compound	space group	theory	remark	energy of mixing from AuIn2 and NiIn2 in the Fm-3m structure [meV/atom]
NiAu3In8	Pm-3m	LDA	doubtful	3.112